Calculations on Ca2HfZrSbP3 (space group Pm) (at 2 GPa) with r2SCAN yield a longest Hf–X distance (X = first-shell neighbor) of 2.864 Å and a volume change of -2.452 %. With r2SCAN, we obtain for o-HfO₂ (space group Pca2₁) (-1% biaxial strain in the (100) plane) a longest Hf–X distance (X = first-shell neighbor) of 2.233 Å and a relative change in the (100) interplanar spacing of 0.669 %.